compound & symmetry & method & E_above_hull [meV atom⁻¹] & crystal binding energy relative to isolated atoms [eV/atom] & theoretical density [g cm⁻³] & formation energy with SOC [eV/atom] \\
\hline
TlAgCa2Br6 & R3 & r2SCAN+rVV10 & 51 & 3.50 & 4.55 & -1.597 \\